Relaxed structures from a DFT study of N on As's site at the Ga core of the 30° Shockley partial in GaAs (F-43m)

They can include metastable forms and reference structures, such as a clean host or a free molecule. Learned potentials proposed many of the starting structures, and made any amorphous part.

The defect in the dipole's cell (As287Ga288N, charge -2), relaxed in r2SCAN:
576
Lattice="21.4436 -19.6645 0.9696 20.3312 19.6645 -0.8532 0 0 16.0337" pbc="T T T"
As 12.49 9.421 -0.368
Ga 28.733 10.231 -0.282
Ga 14.815 10.255 -0.252
As 17.19 6.138 -0.189
Ga 19.512 6.943 -0.152
Ga 26.46 6.943 -0.201
As 19.489 9.398 -0.164
As 26.432 9.393 -0.204
Ga 21.808 10.212 -0.154
As 14.832 12.732 -0.238
Ga 24.218 3.673 -0.096
As 24.154 6.125 -0.15
As 21.814 12.667 -0.118
Ga 17.179 13.498 -0.14
Ga 24.129 13.489 -0.142
As 24.159 15.942 -0.066
As 17.247 15.951 -0.05
Ga 15.155 0.394 0.037
Ga 22.039 0.4 0.041
Ga 19.574 16.782 -0.02
As 12.892 -0.437 0.066
Ga 26.865 -2.855 0.238
Ga 12.954 -2.892 0.265
As 29.292 -6.935 0.402
As 31.637 -3.59 0.4
Ga 10.733 -6.256 0.472
Ga 31.617 -6.063 0.5
As 10.718 -3.849 0.475
As 8.402 -7.002 0.606
Ga 6.134 -2.875 0.743
Ga 33.983 -2.788 0.868
As 6.211 -0.411 0.934
Ga 3.953 0.418 0.978
As 41.133 -0.415 1.079
As 34.123 -0.346 1.125
Ga 38.831 0.421 1.118
As 4.223 2.874 1.213
Ga 6.591 3.666 1.29
As 6.638 6.134 1.376
Ga 34.487 3.697 1.453
As 34.531 6.15 1.518
Ga 8.983 6.927 1.548
Ga 11.324 10.258 1.615
As 11.412 2.798 1.674
As 32.182 2.978 1.676
As 13.682 6.132 1.713
Ga 29.916 6.983 1.666
As 29.899 9.423 1.694
Ga 13.725 3.665 1.786
Ga 27.683 3.676 1.85
As 27.625 6.131 1.792
Ga 16.004 6.96 1.794
As 15.989 9.425 1.769
As 22.964 9.392 1.847
Ga 18.32 10.221 1.834
Ga 25.275 10.208 1.81
As 25.27 12.655 1.845
As 18.431 2.862 1.903
As 25.386 2.855 1.911
Ga 20.742 3.672 1.917
As 20.68 6.126 1.861
Ga 22.993 6.939 1.856
As 18.333 12.677 1.868
Ga 20.657 13.494 1.891
As 9.512 -0.613 1.964
As 23.231 -0.419 2.046
As 30.028 -0.419 1.969
Ga 11.701 0.361 2.049
Ga 18.58 0.408 2.05
Ga 25.534 0.403 2.008
As 20.706 15.95 1.975
Ga 23.027 16.78 1.96
As 16.291 -0.416 2.077
As 18.702 -16.789 2.192
Ga 21.026 -15.965 2.17
As 21.099 -13.508 2.249
As 21.045 -3.686 2.186
Ga 16.402 -2.869 2.201
Ga 23.357 -2.871 2.191
Ga 16.495 -12.682 2.3
Ga 23.423 -12.689 2.263
As 16.503 -10.23 2.328
As 23.447 -10.231 2.289
Ga 18.811 -9.411 2.286
Ga 25.773 -9.417 2.336
As 18.791 -6.957 2.268
As 25.765 -6.959 2.307
Ga 14.159 -6.153 2.337
Ga 21.102 -6.14 2.254
As 14.112 -3.703 2.275
As 28.049 -3.682 2.288
Ga 30.37 -2.828 2.327
Ga 32.166 0.629 2.344
Ga 28.09 -6.137 2.379
As 30.447 -10.257 2.48
Ga 11.884 -9.445 2.458
As 11.872 -7.012 2.478
As 32.787 -6.931 2.537
Ga 9.557 -2.968 2.465
Ga 7.245 -6.192 2.631
Ga 35.125 -6.136 2.75
As 7.256 -3.757 2.7
As 35.176 -3.679 2.843
Ga 37.534 -2.89 2.931
Ga 7.524 0.382 2.935
As 2.791 -0.418 2.961
Ga 0.505 0.418 3.01
As 37.754 -0.438 3.129
Ga 35.478 0.379 3.155
As 7.783 2.83 3.3
As 35.606 2.852 3.436
Ga 33.388 6.97 3.547
Ga 10.161 3.588 3.602
As 10.159 6.078 3.586
As 12.491 9.413 3.647
Ga 31.083 3.842 3.69
As 31.055 6.254 3.68
Ga 12.486 6.935 3.693
Ga 28.746 10.218 3.724
As 14.929 2.853 3.832
As 28.84 2.859 3.846
As 17.183 6.143 3.819
Ga 26.469 6.948 3.804
As 19.486 9.401 3.842
As 26.438 9.397 3.802
Ga 14.821 10.232 3.772
As 14.84 12.695 3.8
As 21.918 2.854 3.932
Ga 17.243 3.681 3.885
Ga 24.221 3.669 3.911
As 24.162 6.124 3.857
Ga 19.507 6.945 3.856
Ga 21.805 10.216 3.853
As 21.812 12.672 3.887
Ga 17.175 13.494 3.878
Ga 24.13 13.493 3.864
As 24.169 15.948 3.939
Ga 22.064 0.402 4.042
Ga 28.913 0.381 3.995
As 17.228 15.949 3.969
Ga 19.559 16.777 3.995
As 12.809 -0.44 4.111
As 19.768 -0.414 4.057
As 26.631 -0.423 4.064
Ga 15.098 0.399 4.06
As 22.168 -16.786 4.169
Ga 17.567 -15.967 4.22
Ga 24.508 -15.962 4.188
As 17.575 -3.69 4.207
As 24.532 -3.693 4.22
Ga 19.875 -2.868 4.179
As 17.637 -13.509 4.292
As 24.581 -13.503 4.269
Ga 19.948 -12.688 4.262
Ga 26.919 -12.695 4.338
As 19.966 -10.231 4.289
Ga 15.35 -9.414 4.343
Ga 22.282 -9.414 4.29
As 15.328 -6.966 4.33
As 22.267 -6.958 4.269
Ga 17.63 -6.142 4.273
Ga 24.586 -6.146 4.296
Ga 12.945 -2.891 4.278
Ga 26.849 -2.868 4.257
As 13.054 -10.255 4.431
As 26.949 -10.229 4.354
As 29.295 -6.935 4.409
As 31.654 -3.583 4.408
Ga 29.283 -9.41 4.459
Ga 10.704 -6.178 4.486
Ga 31.625 -6.065 4.504
As 10.668 -3.733 4.49
As 8.4 -7.003 4.613
Ga 6.158 -2.897 4.745
Ga 32.256 0.636 4.836
Ga 34.031 -2.837 4.856
As 6.287 -0.432 4.899
Ga 3.998 0.412 4.965
As 41.136 -0.422 5.126
As 34.386 -0.425 5.237
Ga 38.852 0.417 5.187
As 4.228 2.871 5.214
Ga 6.593 3.67 5.29
As 6.64 6.137 5.38
Ga 34.506 3.737 5.474
As 34.539 6.176 5.537
As 32.226 2.957 5.633
Ga 8.985 6.926 5.556
Ga 11.323 10.261 5.624
As 11.393 2.8 5.682
As 13.677 6.125 5.727
Ga 29.914 6.995 5.719
As 29.9 9.43 5.723
Ga 13.718 3.655 5.801
Ga 27.673 3.684 5.833
As 27.623 6.137 5.804
Ga 16.002 6.953 5.812
As 15.989 9.418 5.794
Ga 18.321 10.216 5.845
Ga 25.275 10.204 5.818
As 18.436 2.862 5.909
As 25.379 2.855 5.924
Ga 20.746 3.672 5.926
As 20.682 6.126 5.866
Ga 22.995 6.937 5.86
As 22.963 9.39 5.851
As 18.338 12.672 5.879
As 25.266 12.652 5.853
Ga 20.66 13.493 5.901
As 30.251 -0.35 5.959
Ga 18.596 0.409 6.042
As 20.711 15.948 5.981
Ga 23.031 16.783 5.964
As 16.31 -0.419 6.06
As 23.205 -0.422 6.077
Ga 11.591 0.364 6.087
Ga 25.495 0.402 6.058
As 18.703 -16.787 6.215
Ga 21.024 -15.961 6.188
As 21.043 -3.686 6.2
Ga 16.406 -2.873 6.202
Ga 23.353 -2.873 6.205
As 21.1 -13.504 6.26
Ga 16.506 -12.672 6.313
Ga 23.423 -12.683 6.274
As 16.506 -10.223 6.341
As 23.451 -10.225 6.298
Ga 18.813 -9.407 6.298
Ga 25.778 -9.41 6.346
As 18.791 -6.955 6.281
As 25.776 -6.949 6.316
Ga 14.163 -6.159 6.339
Ga 21.1 -6.139 6.266
As 14.117 -3.708 6.276
As 28.076 -3.659 6.293
Ga 30.4 -2.783 6.329
Ga 11.891 -9.46 6.45
Ga 28.104 -6.121 6.386
As 30.447 -10.258 6.49
As 11.876 -7.023 6.452
As 32.785 -6.926 6.549
Ga 7.243 -6.201 6.642
Ga 9.539 -2.975 6.554
As 7.242 -3.766 6.724
Ga 35.125 -6.139 6.775
As 35.168 -3.683 6.881
Ga 37.521 -2.884 6.957
As 9.566 -0.605 6.998
As 2.817 -0.416 6.957
Ga 0.531 0.417 7.024
Ga 7.387 0.397 6.958
As 37.705 -0.426 7.191
Ga 35.425 0.432 7.33
As 7.76 2.835 7.307
As 35.593 2.889 7.477
Ga 10.152 3.582 7.619
As 10.155 6.077 7.598
Ga 33.387 6.962 7.573
Ga 31.095 3.7 7.686
As 31.082 6.154 7.687
Ga 12.483 6.939 7.703
As 12.491 9.421 7.658
Ga 28.736 10.225 7.74
As 14.938 2.848 7.84
As 28.815 2.884 7.848
As 17.19 6.138 7.829
Ga 26.464 6.94 7.818
As 26.433 9.39 7.813
Ga 14.818 10.247 7.792
As 14.838 12.718 7.833
Ga 29.023 0.446 7.936
As 21.918 2.853 7.945
Ga 17.247 3.68 7.892
Ga 24.222 3.671 7.924
As 24.156 6.124 7.868
Ga 19.512 6.944 7.863
As 19.489 9.398 7.851
Ga 21.808 10.213 7.86
As 21.813 12.667 7.895
Ga 17.181 13.494 7.887
Ga 24.128 13.489 7.872
As 24.158 15.942 7.947
As 26.722 -0.408 8.047
As 17.247 15.946 7.972
Ga 19.574 16.78 8.004
As 12.892 -0.438 8.082
As 19.747 -0.414 8.075
Ga 15.155 0.394 8.053
Ga 22.046 0.4 8.067
As 22.175 -16.786 8.18
Ga 17.569 -15.964 8.245
Ga 24.515 -15.962 8.195
As 17.566 -3.689 8.218
As 24.548 -3.682 8.228
Ga 19.867 -2.867 8.19
As 17.638 -13.506 8.307
As 24.584 -13.502 8.276
Ga 19.95 -12.686 8.275
Ga 26.923 -12.696 8.346
As 19.97 -10.229 8.299
Ga 22.287 -9.409 8.3
As 15.319 -6.968 8.342
As 22.275 -6.953 8.278
Ga 17.622 -6.142 8.284
Ga 24.596 -6.137 8.304
Ga 12.953 -2.894 8.28
Ga 26.869 -2.857 8.262
As 13.043 -10.254 8.449
As 26.951 -10.228 8.363
Ga 15.343 -9.419 8.356
As 29.295 -6.929 8.42
As 31.639 -3.572 8.427
Ga 29.284 -9.404 8.466
Ga 10.733 -6.258 8.485
Ga 31.621 -6.051 8.514
As 10.718 -3.85 8.489
As 8.403 -7.006 8.623
Ga 6.133 -2.875 8.757
Ga 34.001 -2.813 8.887
As 6.208 -0.411 8.946
Ga 3.951 0.421 8.991
As 41.147 -0.419 9.145
Ga 38.85 0.413 9.21
As 4.224 2.877 9.227
As 34.23 -0.395 9.342
Ga 6.592 3.67 9.305
As 6.642 6.14 9.393
Ga 34.496 3.696 9.546
As 34.537 6.148 9.564
Ga 8.986 6.936 9.566
Ga 11.328 10.278 9.635
As 11.413 2.797 9.69
As 32.197 2.954 9.711
As 13.683 6.13 9.732
Ga 29.923 6.971 9.705
As 29.902 9.414 9.719
Ga 13.725 3.663 9.803
As 27.627 6.131 9.815
Ga 16.007 6.952 9.817
As 15.996 9.415 9.8
Ga 25.275 10.207 9.825
As 18.432 2.86 9.919
As 25.39 2.854 9.934
Ga 20.742 3.672 9.934
Ga 27.686 3.677 9.879
As 20.68 6.126 9.876
Ga 22.992 6.939 9.871
As 22.964 9.391 9.861
Ga 18.325 10.216 9.853
As 18.342 12.671 9.888
As 25.27 12.655 9.859
Ga 20.665 13.489 9.91
As 9.51 -0.613 9.959
As 30.078 -0.388 10.007
As 20.714 15.942 9.992
Ga 23.033 16.778 9.977
As 16.289 -0.417 10.093
As 23.245 -0.416 10.075
Ga 11.699 0.359 10.063
Ga 18.578 0.407 10.066
Ga 25.554 0.403 10.05
As 18.706 -16.792 10.232
Ga 21.029 -15.964 10.2
As 21.048 -3.684 10.204
Ga 16.401 -2.87 10.217
Ga 23.36 -2.869 10.211
As 21.102 -13.507 10.27
Ga 16.499 -12.683 10.331
Ga 23.426 -12.685 10.284
As 23.452 -10.226 10.308
Ga 18.812 -9.41 10.307
As 18.792 -6.957 10.287
As 25.775 -6.95 10.326
Ga 21.103 -6.138 10.273
As 14.111 -3.704 10.29
As 28.069 -3.665 10.309
As 16.505 -10.231 10.35
Ga 25.779 -9.409 10.355
Ga 14.158 -6.154 10.352
Ga 28.101 -6.12 10.399
Ga 30.394 -2.798 10.372
Ga 32.242 0.605 10.385
As 30.453 -10.244 10.497
Ga 11.884 -9.447 10.47
As 11.87 -7.012 10.492
Ga 9.556 -2.965 10.477
As 32.796 -6.9 10.557
Ga 7.245 -6.191 10.646
As 7.255 -3.756 10.714
Ga 35.122 -6.078 10.809
As 35.167 -3.593 10.927
Ga 7.53 0.383 10.945
Ga 37.546 -2.89 10.955
As 2.817 -0.421 10.986
Ga 0.539 0.418 11.044
As 37.701 -0.441 11.223
As 7.786 2.832 11.314
Ga 35.37 0.269 11.52
As 35.584 2.793 11.533
Ga 10.163 3.591 11.618
As 10.161 6.083 11.601
Ga 33.38 6.988 11.57
Ga 31.109 3.79 11.741
As 31.067 6.215 11.713
Ga 12.488 6.939 11.709
As 12.493 9.42 11.662
Ga 28.744 10.223 11.74
As 14.929 2.851 11.848
As 17.187 6.134 11.838
Ga 26.466 6.95 11.823
As 26.436 9.399 11.819
Ga 14.821 10.239 11.792
As 14.848 12.709 11.823
As 21.917 2.855 11.949
As 28.848 2.862 11.876
Ga 17.244 3.676 11.902
Ga 24.219 3.672 11.929
As 24.16 6.126 11.873
Ga 19.509 6.942 11.873
As 19.49 9.397 11.86
Ga 21.809 10.213 11.87
As 21.818 12.668 11.905
Ga 17.188 13.492 11.897
Ga 24.134 13.491 11.881
As 17.243 15.94 11.986
As 24.175 15.945 11.955
Ga 19.573 16.768 12.013
As 12.804 -0.441 12.127
As 19.765 -0.414 12.073
As 26.689 -0.412 12.099
Ga 15.093 0.398 12.075
Ga 22.061 0.402 12.058
Ga 28.992 0.392 12.056
As 22.183 -16.784 12.19
Ga 24.52 -15.956 12.206
As 17.574 -3.689 12.223
As 24.54 -3.686 12.238
Ga 19.874 -2.867 12.196
Ga 17.554 -16.003 12.265
As 17.629 -13.533 12.318
As 24.59 -13.495 12.288
Ga 19.941 -12.698 12.283
As 19.964 -10.237 12.307
Ga 22.282 -9.415 12.307
As 15.327 -6.964 12.347
As 22.27 -6.957 12.286
Ga 17.629 -6.14 12.29
Ga 24.591 -6.141 12.312
Ga 12.942 -2.89 12.293
Ga 26.859 -2.86 12.275
Ga 26.929 -12.681 12.355
As 13.048 -10.243 12.449
As 26.965 -10.21 12.371
Ga 15.348 -9.411 12.362
As 29.33 -6.889 12.425
As 31.741 -3.461 12.435
Ga 29.302 -9.377 12.475
Ga 10.701 -6.173 12.499
Ga 31.669 -5.979 12.519
As 10.664 -3.728 12.505
As 8.398 -7 12.629
Ga 6.162 -2.896 12.761
Ga 34.121 -2.423 12.93
As 6.308 -0.433 12.915
Ga 32.563 0.499 12.868
Ga 4.024 0.413 12.982
As 41.163 -0.433 13.149
N 34.376 -0.39 13.197
Ga 38.881 0.395 13.212
As 4.239 2.874 13.231
Ga 6.6 3.674 13.306
As 6.646 6.142 13.396
Ga 34.503 3.797 13.511
As 34.534 6.218 13.559
Ga 8.99 6.934 13.571
Ga 11.329 10.277 13.635
As 11.392 2.799 13.698
As 32.28 2.871 13.665
As 13.678 6.123 13.741
Ga 29.912 6.996 13.729
As 29.897 9.432 13.735
Ga 13.718 3.653 13.816
As 27.62 6.14 13.821
Ga 16.003 6.948 13.825
As 15.995 9.412 13.804
Ga 25.275 10.205 13.835
As 18.435 2.861 13.927
As 25.377 2.856 13.94
Ga 20.744 3.672 13.942
Ga 27.671 3.686 13.856
As 20.681 6.126 13.884
Ga 22.993 6.939 13.877
As 22.964 9.39 13.87
Ga 18.325 10.213 13.861
As 18.345 12.667 13.897
As 25.268 12.653 13.872
Ga 20.667 13.488 13.919
As 30.386 -0.337 14.003
As 20.719 15.942 13.999
Ga 23.038 16.78 13.982
As 16.305 -0.419 14.075
As 23.206 -0.421 14.087
Ga 11.586 0.362 14.106
Ga 18.591 0.408 14.057
Ga 25.497 0.402 14.067
As 18.725 -16.806 14.237
Ga 21.037 -15.96 14.206
As 21.043 -3.685 14.215
Ga 16.404 -2.872 14.218
Ga 23.353 -2.871 14.219
As 21.103 -13.505 14.278
Ga 16.508 -12.665 14.332
Ga 23.426 -12.681 14.291
As 23.454 -10.223 14.314
Ga 18.814 -9.404 14.315
As 18.791 -6.953 14.297
As 25.782 -6.945 14.331
Ga 21.101 -6.138 14.282
As 14.115 -3.706 14.292
As 28.084 -3.653 14.309
Ga 30.405 -2.77 14.343
As 16.508 -10.218 14.357
Ga 25.782 -9.405 14.362
Ga 14.161 -6.155 14.355
Ga 28.112 -6.113 14.4
As 30.454 -10.245 14.504
Ga 11.883 -9.446 14.465
As 11.872 -7.012 14.467
As 32.787 -6.901 14.558
Ga 9.54 -2.97 14.575
Ga 7.243 -6.197 14.659
Ga 35.104 -6.063 14.749
As 7.242 -3.763 14.743
As 35.166 -3.57 14.873
Ga 35.213 0.297 14.945
Ga 37.542 -2.867 14.965
As 9.572 -0.604 15.042
As 2.842 -0.419 14.969
Ga 0.562 0.415 15.031
Ga 7.396 0.397 14.98
As 37.597 -0.413 15.137
As 7.761 2.836 15.325
As 35.567 2.791 15.43
Ga 10.153 3.582 15.634
As 10.156 6.077 15.612
Ga 33.372 6.989 15.586
Ga 31.105 3.692 15.675
As 31.078 6.152 15.688
Ga 12.484 6.939 15.715
Ga 29.037 0.434 15.926
As 14.937 2.848 15.856
As 28.822 2.878 15.858
Ga 17.246 3.68 15.909
As 26.723 -0.407 16.047
As 21.915 2.854 15.96
As 19.742 -0.414 16.088
As 22.188 -16.787 16.194
Ga 17.537 -15.999 16.238
Ga 24.523 -15.961 16.211
As 17.566 -3.687 16.234
As 24.545 -3.684 16.242
Ga 19.866 -2.867 16.205
As 17.626 -13.53 16.317
As 24.587 -13.503 16.292
Ga 19.939 -12.698 16.288
As 19.966 -10.237 16.313
Ga 22.283 -9.414 16.315
As 22.273 -6.957 16.292
Ga 17.622 -6.14 16.299
Ga 24.594 -6.14 16.318
Ga 26.924 -12.697 16.362
As 26.951 -10.23 16.378
Ga 15.342 -9.413 16.372
As 15.319 -6.964 16.358
As 13.036 -10.234 16.463
Ga 29.283 -9.408 16.483
